## intermetallic La4Ni2Cu5 (P2/m)
r²SCAN results
electrons per atom (filled shells, La 5d): 2.4
band centre from the Fermi level (filled shells, La 5d): -2.26 eV
electrons per atom (filled shells, La 4f): 0.2
band centre from the Fermi level (filled shells, La 4f): -1.90 eV
electrons per atom (filled shells, Ni 3d): 8.9
band centre from the Fermi level (filled shells, Ni 3d): -1.84 eV

## Y3Ga4Ge2 (yttrium gallium germanide) (C2/m)
r²SCAN results
electrons per atom (filled shells, Ge 4s): 1.2
band centre from the Fermi level (filled shells, Ge 4s): -9.51 eV
electrons per atom (filled shells, Ge 4p): 2.9
band centre from the Fermi level (filled shells, Ge 4p): -3.53 eV

## ThAsSe (P4/nmm)
r²SCAN results
electrons per atom (filled shells, Th 6d): 2.5
electrons per atom (filled shells, Th 5f): 0.6
band centre from the Fermi level (filled shells, Th 5f): -2.66 eV
electrons per atom (filled shells, As 4s): 1.6
band centre from the Fermi level (filled shells, As 4s): -11.13 eV
electrons per atom (filled shells, As 4p): 3.4

## Pb9O4Br10 (P4/n)
r2SCAN+rVV10 results
electrons per atom (filled shells, Pb 6s): 1.9
band centre from the valence band top (filled shells, Pb 6s): -5.89 eV
electrons per atom (filled shells, Pb 6p): 1.1
band centre from the valence band top (filled shells, Pb 6p): -2.29 eV
electrons per atom (filled shells, O 2p): 4.9
band centre from the valence band top (filled shells, O 2p): -2.04 eV